Simulation summary

Formula; Symmetry; Functional; Total magnetic moment per atom [μB per atom]
HfVAu4; P4/mmm, No. 123; LDA; 0.29